Simulation summary

## Al2YLaO6 [Imm2]
PBEsol results
remark: doubtful
orientationally averaged effective hole mass (harmonic average): 1.003 m₀